DFT results

- amorphous Al2O3 between TiN(001) electrodes, model's 12 N atoms bonded to five Ti in the electrode in a stack: PBEsol on r²SCAN geometries (remark: atoms' shifts narrowly missed their lab check; one small model of the interface; the stack has a lower, rebuilt form) mean ΔE_B(N 1s) (initial state, relative to the electrode-interior mean) -0.25 eV, lowest nitrogen 1s core-level binding-energy shift (initial state) from the average over the interior of the electrode -0.41 eV, maximum initial-state ΔE_B(N 1s) relative to the mean E_B inside the electrode -0.11 eV
- Si3N4/Si(111) stack, model's 61 N atoms bonded to three Si in the amorphous Si3N4 in a stack: PBEsol on HSE06 geometries (remark: atoms' shifts narrowly missed their lab check; one small model of the interface) mean initial-state N 1s binding energy shift relative to the average in the amorphous Si3N4 interior 0.11 eV, initial-state N 1s XPS shift (minimum, referenced to the average peak position inside the amorphous Si3N4 film) -0.87 eV, maximum N 1s binding-energy shift in the initial-state approximation, referenced to the mean in the amorphous Si3N4 interior 0.98 eV
- m-phase HfO2(010) film between TiN(001) contacts with 7.5 added oxygen atoms per square nanometer, model's 28 N atoms bonded to six Ti in the electrode in a stack: PBEsol on r²SCAN geometries (remark: atoms' shifts narrowly missed their lab check; one small model of the interface) mean ΔE_B(N 1s) (initial state, relative to the electrode-interior mean) -0.09 eV, lowest nitrogen 1s core-level binding-energy shift (initial state) from the average over the interior of the electrode -0.30 eV, maximum initial-state ΔE_B(N 1s) relative to the mean E_B inside the electrode 0.08 eV
- slab of GaN with Si3N4-covered polar faces, model's 8 N atoms bonded to two Si and one H in the amorphous Si3N4 in a stack: PBEsol on HSE06 geometries (remark: atoms' shifts narrowly missed their lab check; one small model of the interface; includes this model's interface dipole) mean initial-state N 1s BE shift vs. the mean line inside the GaN -0.64 eV, lowest initial-state N 1s BE shift with respect to the average line position in the GaN interior -1.13 eV, N 1s core-level BE shift (initial state, highest value, relative to the mean inside the GaN) -0.23 eV
- amorphous HfO2 between TaN(001) electrodes, model's 3 N atoms bonded to four Ta and one Hf in the electrode in a stack: PBEsol on r²SCAN geometries (remark: atoms' shifts narrowly missed their lab check; one small model of the interface) mean ΔE_B(N 1s) (initial state, relative to the electrode-interior mean) -0.76 eV, lowest nitrogen 1s core-level binding-energy shift (initial state) from the average over the interior of the electrode -0.86 eV, maximum initial-state ΔE_B(N 1s) relative to the mean E_B inside the electrode -0.66 eV
- sandwich of non-crystalline Al2O3 between TaN(001) slabs (oxygen content raised by 4.8 atoms per nm²), model's 26 N atoms bonded to five Ta in the electrode in a stack: PBEsol on r²SCAN geometries (remark: atoms' shifts narrowly missed their lab check; one small model of the interface; the stack has a lower, rebuilt form) mean ΔE_B(N 1s) (initial state, relative to the electrode-interior mean) -0.54 eV, lowest nitrogen 1s core-level binding-energy shift (initial state) from the average over the interior of the electrode -0.80 eV, maximum initial-state ΔE_B(N 1s) relative to the mean E_B inside the electrode -0.17 eV
- slab of GaN with SiO2-covered polar faces, model's 7 N atoms bonded to three Ga and one Si in the GaN in a stack: PBEsol on HSE06 geometries (remark: atoms' shifts narrowly missed their lab check; one small model of the interface) mean initial-state N 1s BE shift vs. the mean line inside the GaN -0.01 eV, lowest initial-state N 1s BE shift with respect to the average line position in the GaN interior -0.29 eV, N 1s core-level BE shift (initial state, highest value, relative to the mean inside the GaN) 0.38 eV
- Si3N4 on the polar faces of Al0.25Ga0.75N, model's 27 N atoms bonded to three Ga and one Al in the Al0.25Ga0.75N in a stack: PBEsol on HSE06 geometries (remark: atoms' shifts narrowly missed their lab check; one small model of the interface) mean initial-state N 1s BE shift vs. the mean line inside the Al0.25Ga0.75N -0.01 eV, lowest initial-state N 1s BE shift with respect to the average line position in the Al0.25Ga0.75N interior -0.23 eV, N 1s core-level BE shift (initial state, highest value, relative to the mean inside the Al0.25Ga0.75N) 0.20 eV
- coherently strained Al0.25Ga0.75N on GaN(0001), model's 76 N atoms bonded to four Ga in the GaN in a stack: PBEsol on HSE06 geometries (remark: atoms' shifts narrowly missed their lab check; one small model of the interface; the alloy is an ordered stand-in) mean initial-state N 1s BE shift vs. the mean line inside the GaN 0.00 eV, lowest initial-state N 1s BE shift with respect to the average line position in the GaN interior -0.05 eV, N 1s core-level BE shift (initial state, highest value, relative to the mean inside the GaN) 0.05 eV
- coherently strained Al0.5Ga0.5N on GaN(0001), model's 72 N atoms bonded to two Al and two Ga in the Al0.5Ga0.5N in a stack: PBEsol on HSE06 geometries (remark: atoms' shifts narrowly missed their lab check; one small model of the interface; the alloy is an ordered stand-in; includes this model's interface dipole) mean initial-state N 1s BE shift vs. the mean line inside the GaN -0.39 eV, lowest initial-state N 1s BE shift with respect to the average line position in the GaN interior -0.51 eV, N 1s core-level BE shift (initial state, highest value, relative to the mean inside the GaN) -0.24 eV